DFT results

With r2SCAN+rVV10, we obtain for the band of the symmetric Rh-C stretch of CH3 bonded to two Rh (one mode per cell) at the reacting site before the step Me* + H* → CH4 (earlier: CH4 dissociates at a bond to H) on pristine Rh(111) slab (lateral cell size 1.0 nm²) a mean bond distance of the stretching bonds of 2.142 Å and a bond-projected interatomic force constant in Cartesian coordinates of 4.9 eV/Å².
Calculations on the band of the O-H stretch of weakly hydrogen-bonded OH bonded to Si (one mode per cell) at the reacting site before the step O-SiMe3* + GaMe3 → O-GaMe2* + SiMe4 (earlier: SiMe3(NMe2) binds at O-H and loses NMe2 as HNMe2) on hydroxylated α-cristobalite SiO$_{2}$(101) (single silanols, 4.9 OH/nm²) (lateral cell size 1.6 nm²) with rev-vdW-DF2 (remark: such values missed their lab check in r2SCAN+rVV10) yield an ω$_{harm}$ of 3618 1/cm.
Calculations on free-standing wz-AlN(0001) (bulk space group P6_3mc, thickness of 7 cation layers) (2×2 cell of 33 Å², terminated by 3 OH⁻ (positive face) and 3 H⁺ (negative face), with 1 Al replaced by Sc in the middle layers) with LDA on r2SCAN+rVV10 geometries (remark: not checked against measurements) yield a solution energy (taking up rock-salt ScN and giving off wurtzite AlN) of 1.384 eV per Sc.
With r²SCAN, we obtain for the vacancy–B complex (V$_{\mathrm{O}}$–B$_{\mathrm{Mg}}$) in MgO (charge 0, Cs symmetry, local vibrational mode: the 2nd highest of 2, an asymmetric O-B-O stretch) (remark: its lab check passed, but had no case like this; may lie within the host's longitudinal optical band) a harmonic vibrational wavenumber of 744 1/cm and an ω$_{harm}$ (defect B: ¹¹B → ¹⁰B) of 761 1/cm.
With HSE06, we obtain for Al on Zn's site next to interstitial O in InGaZnO4 in P2/m (with its cations ordered, net spin 1 μB at charge 0 and 0 μB at charge -1) (remark: one charge is never the lowest (negative U)) an acceptor level (0/-) above E$_{v}$ of 1.82 eV and an acceptor level (0/-) below E$_{c}$ of 1.20 eV.
With r2SCAN on r2SCAN+rVV10 geometries, we obtain for a C atom (in C5HF6O2; bonded to 3 F and C; one of 2 alike) of reacted hexafluoroacetylacetone (enol) (split into C5HF6O2 (on Hf) and H (on O)) on hydroxylated monoclinic HfO2(001), with 7.6 bridging OH per nm² (coverage 0.95 per nm²) (remark: other products may be lower) a Bader atomic charge q(C) in the electronic ground state of 1.85 e, a q$_{Bader}$(C) with the core hole (hole charge included) of 0.90 e, an increase in the adsorbate's Bader electron population with the core hole (an overestimate of the charge transfer) of 0.10 and a spread of the C 1s initial-state shifts across like atoms (highest minus lowest) of 0.22 eV.
Calculations on the hfac (hexafluoroacetylacetonate) H-loss step Ir(hfac)(CO)$_{2}$* → Ir(CF$_{3}$C(O)CC(CF$_{3}$)O)(CO)$_{2}$* + H* on Ir(111) precovered with 15.5 Zn per nm² (1.61 nm² cell, hfac: hexafluoroacetylacetonate) with harmonic transition-state theory on optB88-vdW//rev-vdW-DF2 (remark: the same calculation in rev-vdW-DF2 missed its lab check on clean surfaces' barriers; may be too fast, as any rise to the separated fragments isn't counted) yield a log10 of the forward rate constant in s⁻¹ at 200 °C of -8.8, a log10 of the forward rate constant in s⁻¹ at 300 °C of -4.8, a log10 of the forward rate constant in s⁻¹ at 400 °C of -1.9 and a log10 of the fraction of gas-phase collisions with the surface that lead to reaction at 300 °C of -11.7.
Calculations on Tc on Ti's site in tetragonal SrTiO3 in I4/mcm (charge +1, spin 1, about C1 symmetry, nucleus: O with 1 Tc at 1.97 Å, 1 Ti at 1.99 Å and 2 Sr at 2.69 to 2.70 Å, 1.97 Å from the atom with the most spin) with r2SCAN on HSE06 geometries (remark: some of the distortion may be the host's own) yield a ¹⁷O quadrupole coupling constant of -3.29 MHz and a spin-up minus spin-down electron count in the atom's Voronoi cell of 0.113 electrons.
With PBEsol on r2SCAN geometries, we obtain for a recoiling B atom in BN (hexagonal BN structure, atom with 3 N neighbours, 192 atoms at 0 K, lattice from r2SCAN+rVV10, recoil direction [-0.54 -0.46 1 0.4] (43° from a bond), passing 0.8 Å from the B atom 5.0 Å along the path, one run with a 32.6 eV recoil) (remark: not checked against measurements; run without spin, though a magnetic state lies lower) a stored defect energy after relaxation of 13.54 eV.
With r²SCAN, we obtain for a C vacancy with added 3 H near the interface of SiO2 on the polar faces of 4H-SiC (d = 3.8 Å into 4H-SiC, interface 1: SiO$_{2}$/Si-face 4H-SiC(0001)) (remark: one site in one model; one charge is only metastable; the same calculation in HSE06 missed its lab check) an ε(+3/+1) − E$_{VBM}$, 4H-SiC of -0.48 eV and an ε(+2/+1) − E$_{VBM}$, 4H-SiC of -1.51 eV.
With r2SCAN ΔSCF on r2SCAN+rVV10 geometries, we obtain for an I atom (in HfI3; bonded to Hf; accepting an H bond from O; one of 3 alike) of the adsorbed product of the step O-H* + HfI4 → O-HfI3* + HI on hydroxylated α-Al2O3(0001), with 15.3 bridging OH per nm² (coverage 0.73 per nm²) (remark: its lab check passed, but had no case like this; the product may have lower forms) an I 3d5/2 binding energy (referenced to the vacuum level of the adsorbate-free surface, calibrated to one measured line) of 623.35 eV.
With optB88-vdW on rev-vdW-DF2 geometries, we obtain for an ordered monolayer of the amine C10H6F17N (R-NH2 → RNH2*, R = 1H,1H,2H,2H-perfluorodecyl) on bare rutile TiO2(110) (2.09 molecules per nm², 2 per cell) (remark: this kind of calculation missed its lab check; sensitive to the slab's thickness; such changes were mostly too negative) a WF shift vs. uncoated substrate (flat-band vacuum-level step) of -0.74 eV.
With optB86b-vdW on r2SCAN geometries, we obtain for Cd on Ta's site in TaB2 in P6/mmm (remark: not checked against measurements) a Cd impurity formation energy, referenced to bulk Cd and bulk Ta of 4.40 eV.
With PBEsol on HSE06 geometries, we obtain for the La–C complex (La$_{\mathrm{Zr}}$–C$_{\mathrm{O}}$) in monoclinic ZrO$_{2}$ in P2$_{1}$/c, no. 14 (charge 0, spin 1/2, on the O site with 4 Zr at a mean 2.21 Å, about C1 symmetry, nucleus: O with 3 Zr at 2.03 to 2.16 Å, 4.55 Å from the atom with the most spin) an a$_{iso}$(¹⁷O) of -11.5 MHz, a ¹⁷O dipolar hyperfine coupling T (A∥ = a$_{iso}$ + 2T) of -2.62 MHz, a ¹⁷O quadrupole coupling constant of -0.73 MHz and a spin-up minus spin-down electron count in the atom's Voronoi cell of 0.017 electrons.
With LAK on r2SCAN geometries, we obtain for an O atom (bonded to 4 In; 3.89 Å from the defect) at interstitial H (charge +1; as a hydroxyl; nearest metals In at 2.6 Å, In at 2.7 Å, Ga at 2.7 Å, In at 2.8 Å and In at 3.0 Å) in amorphous multicomponent oxide with In, Ga and Zn cations in a mole ratio of 2:1:2 (remark: such values missed their lab check; a learned potential made the glass) a C_Q(¹⁷O) of -2.57 MHz.
With HISS, we obtain for an O vacancy in amorphous In-Sn-Zn oxide (In:Sn:Zn = 4:1:1) (mean over sites) (remark: a learned potential made the glass; not checked against measurements; only 5 of 24 sites gave a value; in r2SCAN it would probably ionise first at most sites; a larger cell would probably lower r2SCAN's barrier at most sites) a lowest vacancy hopping barrier for a single hop in the 0 charge state of 2.14 eV.